Simulation summary

Crystal & Space group & Method & Remark & E_onset (direct absorption, α = 1/μm) [eV] & Theoretical E_onset − E_g [eV] & E_onset (direct absorption, α = 10/μm) [eV] & α_direct at λ = 589 nm [per μm] & Ideal solar cell efficiency η (thickness L = 0.5 μm, direct absorption) [%] \\
\hline
monoclinic CH6N2OS & No. 14 & r²SCAN+rVV10 shifted to the HSE06 gap & - & 5.03 & 0.11 & 5.26 & 0.00 & 0.0 \\
monoclinic C2H2F5N3S & No. 14 & r²SCAN+rVV10 shifted to the HSE06 gap & - & 6.33 & 0.35 & 6.69 & 0.00 & 0.0 \\
tetragonal Li2O15P2U3 & No. 141 & r²SCAN shifted to the HSE06 gap & - & 4.67 & 0.20 & 4.78 & 0.00 & 0.0 \\
monoclinic Cs5H3I2 & No. 12 & r²SCAN+rVV10 shifted to the HSE06 gap & - & 3.82 & 0.02 & 4.48 & 0.00 & 0.2 \\
monoclinic ErK3O6Y2 & No. 12 & r²SCAN shifted to the HSE06 gap & 4f levels left out & 5.87 & 0.25 & 6.00 & 0.00 & 0.0 \\
Cs2CaP4O12 & I-4 & r²SCAN shifted to the HSE06 gap & - & 8.15 & 0.67 & 8.70 & 0.00 & 0.0 \\
monoclinic Al2BrISe2 & No. 8 & r²SCAN+rVV10 shifted to the HSE06 gap & - & 3.98 & 1.19 & 4.88 & 0.00 & 0.9 \\
trigonal Cl6KMoSr & No. 163 & r²SCAN+U+rVV10 shifted to the HSE06 gap & - & 4.21 & 0.39 & 5.49 & 0.00 & 0.0 \\
monoclinic C11H13NO & No. 4 & r²SCAN+rVV10 shifted to the HSE06 gap & - & 4.93 & 0.20 & 5.08 & 0.00 & 0.0 \\
orthorhombic NpO3Ra & No. 74 & r²SCAN shifted to the HSE06 gap & - & 3.85 & 0.21 & 4.91 & 0.00 & 0.2 \\
triclinic C18H13BrSe & No. 2 & r²SCAN+rVV10 shifted to the HSE06 gap & - & 3.29 & 0.01 & 3.29 & 0.00 & 2.3 \\
C2H4K2N8O2 & P21/c & r²SCAN+rVV10 shifted to the HSE06 gap & - & 5.62 & 0.17 & 5.62 & 0.00 & 0.0 \\